Simulation summary

formula; space group; theory; high-frequency dielectric constant ε_∞ (r2SCAN)
KBiO3; R-3; r2SCAN; 3.74
Pb4SF6; R-3m; r2SCAN; 4.47